SrZn₁₁(110) surface (I4₁/amd); r2SCAN; workfunction 3.7 eV
BaCu₂Si(012) surface (Pmmn); r2SCAN; workfunction 3.1 eV
Ba₂InO₃ScSn(100) surface (P4/nmm); r2SCAN; workfunction 2.7 eV
SiTiY(001) surface (P4/nmm); r2SCAN; workfunction 2.8 eV
C₂ScW(101) surface (Pnma); r2SCAN; workfunction 2.8 eV
CSeTa₂(0001) surface (P-3m1); r2SCAN; workfunction 5.2 eV
Co₇GeSc₄(10-10) surface (P-3m1); r2SCAN; workfunction 3.4 eV
LaRuPtSi2 (P4/nmm), (112) surface; r2SCAN; workfunction 3.9 eV
Pd₄Sn(001) surface (I4/m); r2SCAN; workfunction 4.8 eV
ErNiSc(012) surface (Pnma), without spin polarization; r2SCAN; workfunction 3.2 eV
Cr3B2 (Cmmm), (041) surface; r2SCAN; workfunction 4.9 eV
B₂₀Er₃Ho₃Ta₄(011) surface (Cmmm); r2SCAN+rVV10; workfunction 3.8 eV
Ta3Be2Si (Cmcm), (010) surface; LDA; workfunction 4.0 eV
IrNi₂Pt(10-11) surface (R-3m); r2SCAN; workfunction 5.1 eV
A15 Mo₃Os(111) surface (Pm-3n); r2SCAN; workfunction 4.2 eV
N₄ScTi₅(10-1) surface (C2/m); r2SCAN; workfunction 3.6 eV